First-principles data

With r²SCAN, we obtain for ScCo2 (space group Fd-3m) a lattice parameter a of 6.891 Å. When it is measured, a = 6.928 Å (MgCu2 type). Calculations on a Nb-for-Mo substitution (next to 12 Al) in WMo₃Cu₂Al₁₀ (space group Cmmm, orthorhombic) (site fraction 1/6) with r²SCAN yield a lattice parameter a of 7.522 Å, a length of lattice vector b of 16.54 Å, a c-axis lattice parameter of 3.759 Å, a ⟨dNN⟩ (dopant site, 12-fold coordination) of 2.803 Å and a relative change in mean atomic volume of 0.824 %.